Ti at the Σ13 (510)[001] symmetric tilt grain boundary in fcc Cu, substituting for Cu 3.5 Å from the boundary plane, one solute atom per 0.98 nm² by r2SCAN (remark: this method missed its lab check) → segregation energy ΔE_seg from a bulk Cu substitutional site (negative if bound) -0.15 eV